First-principles data

Crystal & System & Theory & Remark & Cumulative average reaction energy up to this coverage, starting from zero [eV] \\
\hline
germanium (111) surface, fully chlorine-terminated with one Cl per top Ge atom, after adsorbing 9.6 Cl per nm² & reaction HCl(g) → Cl(surface) + 1/2 H2(g), 1.25 nm² surface cell & r2SCAN+rVV10 & this method missed its lab check on metals; a rebuilt layer, which a real surface needn't reach & -0.23 \\